Calculated properties

compound & symmetry & method & result \\
\hline
triclinic C$_{14}$H$_{30}$O$_{22}$S$_2$Zn & P$\bar{1}$ & HSE06 & calculated least direct gap 3.87 eV; calculated band gap with spin-orbit coupling 3.87 eV \\
monoclinic PoSSe & P2$_1$/m & HSE06 & calculated least direct gap 1.07 eV; calculated band gap with spin-orbit coupling 0.28 eV; calculated least direct gap with spin-orbit coupling 0.37 eV \\
BaCu2F8 & C2 & HSE06 & calculated least direct gap 3.75 eV; calculated band gap with spin-orbit coupling 3.74 eV \\
C4H12Cu3N20 & P-1 & HSE06 & calculated least direct gap 2.54 eV \\